First-principles data

Crystal & Symmetry & Case & Method & Remark & Dipolar hyperfine constant T for ⁴⁷Ti (A∥ = a_iso + 2T) [MHz] \\
\hline
β-Si3N4 & - & Ti interstitial defect, charge 0, spin 1, about Ci symmetry, nucleus: Ti with 6 N at 2.44 to 2.46 Å and 6 Si at 2.71 to 2.81 Å, part of the defect and with the most spin & r²SCAN on HSE06 geometries & transition-metal guests' couplings missed their lab check; this charge is never the stable one; the orbital term is left out, and may be large; in a test radical the isotropic part was over 25% off the all-electron value & 3.25 \\
rutile TiO2 & P42/mnm & Al on Ti's site next to a vacancy of O, charge 0, spin 1/2, about C1 symmetry, nucleus: Ti with 6 O at 1.99 to 2.08 Å, with the most spin & DD-PBE0 on HSE06 geometries & hardly checked against measurements for such a metal; the orbital term is left out, and may be large & 11.1 \\
baddeleyite-type HfO2 & - & missing O atom next to a Ti atom occupying a Hf lattice site, charge 0, spin 1, on the O site with 3 Hf at a mean 2.08 Å, about C1 symmetry, nucleus: Ti with 6 O at 2.04 to 2.26 Å, part of the defect and with the most spin & PBEsol on HSE06 geometries & transition-metal guests' couplings missed their lab check; the orbital term is left out, and may be large & 7.13 \\
4H-SiC & - & Ti interstitial defect, 4H polytype, charge +1, spin 3/2, about C3v symmetry, nucleus: Ti with 6 C at 2.12 to 2.34 Å and 6 Si at 2.22 to 2.47 Å, part of the defect and with the most spin & r²SCAN on HSE06 geometries & transition-metal guests' couplings missed their lab check; the orbital term is left out, and may be large; in a test radical the isotropic part was over 25% off the all-electron value & -0.25 \\
diamond (C) & - & substitutional Ti atom, charge -1, spin 1/2, about D2d symmetry, nucleus: Ti with 12 C at 1.85 to 2.58 Å, part of the defect and with the most spin & DD-PBE0 on HSE06 geometries & transition-metal guests' couplings missed their lab check; the orbital term is left out, and may be large & 11.6 \\